titanium vanadium molybdenum nitride TiV<sub>2</sub>MoN<sub>4</sub> in P3m1, no. 156, neutral vacant vanadium site (site 1 of 2), supercell size: 32 atoms by HSE06 → electronic DOS in a window of about ±0.4 eV centered on the Fermi energy 0.349 states/eV per atom